Simulation summary

- monoclinic TaPtSe3Te (Cm, #8): rVV10 volume 24 Å³ per atom
- monoclinic Mo2SeTe3 (P2/m, #10), two-dimensional structure, 1 layer: HSE12 calculated E_gap 1.7 eV
- rhombohedral La2CoSi(11-20) surface (R3m, #160), 10.1 Å film: HSE calculated E_gap 0.0 eV
- monoclinic NaMgLaWO6 (C2/m, #12), Pb dopant on a Na site (Pb(Na)), 1 in 4: HSE calculated widest DOS gap near the Fermi level E_F 3.740 eV, calculated ε(lowest unoccupied) − ε(highest occupied) 0.000 eV, net spin magnetization integrated over the cell 1 μB, maximum atom-resolved spin moment 0.213 μB
- tetragonal V3Sn (P4/mmm, #123), As dopant on a Sn site (As(Sn)), 1 in 8: r²SCAN unit-cell parameter a 4.105 Å, lattice parameter c 3.522 Å, mean dopant–neighbour distance over the 12 closest atoms 2.717 Å, per-atom volume change ΔV/V_0 -1.471 %
- MgPdGa (Pnma), (100) surface, 5.8 Å film: r²SCAN WF 3.7 eV
- HoFe3B2 (P6/mmm): PET-OMat-S (machine-learned potential) volume 11 Å³ per atom
- orthorhombic Ca3Pd2Au(0 1 0) surface (Cmmm, #65), 7.4 Å film: r2SCAN+SOC near-Fermi-level density of states (DOS, window half-width ≈ 0.2 eV) 0.426 states/eV per atom
- tetragonal Zr2TiSi2(1 0 0) surface (P4/mbm, #127), 13.6 Å film: GGA-PBEsol near-Fermi-level density of states (DOS, window half-width ≈ 0.2 eV) 1.062 states/eV per atom
- rhombohedral tin sesquiselenide (R-3c, #167): r2SCAN+D3(BJ) near-Fermi-level density of states (DOS, window half-width ≈ 0.2 eV) 0.581 states/eV per atom
- tetragonal Mg2STe(1 1 0) surface (I-42d, #122), 10.7 Å film: TPSS electron affinity (EA) 3.1 eV
- Zr2Ag2In3Sn (Fmmm): GGA-PBEsol bulk modulus K 102 GPa